Computed values

* SrScCuSeTe2 (Cmcm), neutral point defect Sc_Sr, 36-atom supercell, referenced to the pure elements: GGA-PBEsol E_form 1.99 eV
* Mg8Ga (I4/mmm), Sn substituting for Ga, 1 in 8: HSE substitution energy -0.26 eV